{"formula": "kesterite Cu2ZnGeS4", "sg": "I-4", "case": "Pt substituting for Ge, 1 in 4", "xc": "AM05", "calculated E_gap (HOMO-LUMO) [eV]": 0.000}